HfTiCN in R3m, (10-14) surface / r²SCAN (remark: on the second side of (10−14), O next to Hf, H to C and Hf) / r2SCAN activation energy for dissociation of adsorbed H<sub>2</sub>O: 0.21 eV / energy of the H<sub>2</sub>O dissociation transition state with the r2SCAN functional: -0.589 eV
(110)-oriented As<sub>4</sub>FeRh surface in P2/m, monoclinic / r²SCAN (remark: on (110), O next to Fe, H to As) / r2SCAN activation energy for dissociation of adsorbed H<sub>2</sub>O: 0.99 eV / r2SCAN activation energy for H<sub>2</sub>O dissociation from the gas phase: 0.54 eV / dissociative chemisorption energy of H<sub>2</sub>O with fragments on neighbouring sites at the r²SCAN level: 0.08 eV / energy of the H<sub>2</sub>O dissociation transition state with the r2SCAN functional: 0.542 eV
(001)-oriented Ac<sub>5</sub>SnTe<sub>4</sub> surface in I4/m, tetragonal / r²SCAN (remark: on (001), O next to Ac, H to Ac and Sn) / r2SCAN activation energy for dissociation of adsorbed H<sub>2</sub>O: 0.52 eV / energy of the H<sub>2</sub>O dissociation transition state with the r2SCAN functional: -0.285 eV
(110)-oriented Ni<sub>2</sub>SiTi surface in Fm-3m, cubic / r²SCAN (remark: on (110), next to Ti) / r2SCAN activation energy for dissociation of adsorbed H<sub>2</sub>O: 0.35 eV / energy of the H<sub>2</sub>O dissociation transition state with the r2SCAN functional: -0.714 eV
MoRu3 in P-6m2, (0001) surface / r²SCAN (remark: on the second side of (0001), next to Ru) / r2SCAN activation energy for dissociation of adsorbed H<sub>2</sub>O: 0.79 eV / r2SCAN activation energy for H<sub>2</sub>O dissociation from the gas phase: 0.28 eV / dissociative chemisorption energy of H<sub>2</sub>O with fragments on neighbouring sites at the r²SCAN level: -0.97 eV / energy of the H<sub>2</sub>O dissociation transition state with the r2SCAN functional: 0.277 eV
Ru2B3 in P63/mmc, (10-10) surface / r²SCAN (remark: on (10−10), O next to B, H to B and Ru) / r2SCAN activation energy for dissociation of adsorbed H<sub>2</sub>O: 0.46 eV / energy of the H<sub>2</sub>O dissociation transition state with the r2SCAN functional: -0.259 eV
(0001)-oriented AlB<sub>2</sub> surface in P6/mmm, hexagonal / r²SCAN (remark: on (0001), O nearest to Al, H to B) / r2SCAN activation energy for dissociation of adsorbed H<sub>2</sub>O: 0.71 eV / energy of the H<sub>2</sub>O dissociation transition state with the r2SCAN functional: -0.07 eV
Mn3CoB4 in Pm, (012) surface / r²SCAN (remark: on the MnB side of (012), O next to Mn, H to B and Mn) / r2SCAN activation energy for dissociation of adsorbed H<sub>2</sub>O: 1.01 eV / r2SCAN activation energy for H<sub>2</sub>O dissociation from the gas phase: 0.32 eV / energy of the H<sub>2</sub>O dissociation transition state with the r2SCAN functional: 0.32 eV
(100)-oriented B<sub>3</sub>Mn<sub>5</sub> surface in I4/mcm, tetragonal / r²SCAN (remark: on the MnB side of (100), O next to Mn, H to B) / r2SCAN activation energy for dissociation of adsorbed H<sub>2</sub>O: 0.38 eV / energy of the H<sub>2</sub>O dissociation transition state with the r2SCAN functional: -0.437 eV
(111)-oriented BMn surface in Cmcm, orthorhombic / r²SCAN (remark: on (111), O next to Mn, H to B and Mn) / r2SCAN activation energy for dissociation of adsorbed H<sub>2</sub>O: 0.94 eV / r2SCAN activation energy for H<sub>2</sub>O dissociation from the gas phase: 0.30 eV / dissociative chemisorption energy of H<sub>2</sub>O with fragments on neighbouring sites at the r²SCAN level: -0.24 eV / energy of the H<sub>2</sub>O dissociation transition state with the r2SCAN functional: 0.3 eV
(010)-oriented Fe<sub>6</sub>Ga<sub>6</sub>Mn surface in Immm, orthorhombic / r²SCAN (remark: on the Ga side of (010), next to Fe) / r2SCAN activation energy for dissociation of adsorbed H<sub>2</sub>O: 0.65 eV / r2SCAN activation energy for H<sub>2</sub>O dissociation from the gas phase: 0.17 eV / dissociative chemisorption energy of H<sub>2</sub>O with fragments on neighbouring sites at the r²SCAN level: -1.65 eV / energy of the H<sub>2</sub>O dissociation transition state with the r2SCAN functional: 0.17 eV
(001)-oriented Heusler Co<sub>2</sub>GaMn surface in Fm-3m, cubic / r²SCAN (remark: on the Co side of (001), nearest to Co) / r2SCAN activation energy for dissociation of adsorbed H<sub>2</sub>O: 0.35 eV / energy of the H<sub>2</sub>O dissociation transition state with the r2SCAN functional: -0.185 eV
(0001)-oriented CoMo surface in R-3m, rhombohedral / r²SCAN (remark: on the Mo side of (0001), next to Mo) / r2SCAN activation energy for dissociation of adsorbed H<sub>2</sub>O: 0.43 eV / dissociative chemisorption energy of H<sub>2</sub>O with fragments on neighbouring sites at the r²SCAN level: -2.34 eV / energy of the H<sub>2</sub>O dissociation transition state with the r2SCAN functional: -0.471 eV
Ta8Sn in R-3, (10-11) surface / r²SCAN (remark: on the Ta side of (10−11), next to Ta) / r2SCAN activation energy for dissociation of adsorbed H<sub>2</sub>O: 0.34 eV / energy of the H<sub>2</sub>O dissociation transition state with the r2SCAN functional: -0.737 eV / dissociative chemisorption energy of H<sub>2</sub>O with fragments on neighbouring sites at the r²SCAN level: -3.04 eV
HfN in P63/mmc, (10-10) surface / r²SCAN (remark: on (10−10), next to Hf) / r2SCAN activation energy for dissociation of adsorbed H<sub>2</sub>O: 0.22 eV / energy of the H<sub>2</sub>O dissociation transition state with the r2SCAN functional: -0.645 eV / dissociative chemisorption energy of H<sub>2</sub>O with fragments on neighbouring sites at the r²SCAN level: -4.11 eV
(010)-oriented Ag<sub>5</sub>Ga<sub>2</sub> surface in C2/c, monoclinic / r²SCAN (remark: on (010), next to Ga) / r2SCAN activation energy for dissociation of adsorbed H<sub>2</sub>O: 1.11 eV / r2SCAN activation energy for H<sub>2</sub>O dissociation from the gas phase: 0.79 eV / dissociative chemisorption energy of H<sub>2</sub>O with fragments on neighbouring sites at the r²SCAN level: 0.27 eV / energy of the H<sub>2</sub>O dissociation transition state with the r2SCAN functional: 0.791 eV
(210)-oriented Ca<sub>2</sub>In surface in Pnma, orthorhombic / r²SCAN (remark: on (210), O next to Ca, H to Ca and In) / r2SCAN activation energy for dissociation of adsorbed H<sub>2</sub>O: 0.03 eV / dissociative chemisorption energy of H<sub>2</sub>O with fragments on neighbouring sites at the r²SCAN level: -2.92 eV / energy of the H<sub>2</sub>O dissociation transition state with the r2SCAN functional: -1.062 eV